Crystal	Space group	System	Functional	Theoretical band gap [eV]
Mg3AgSb3	P3m1, No. 156	-	r2SCAN+rVV10	0.00
γ-Na2Ti3Cl8	-	spin polarization neglected	r2SCANh	1.37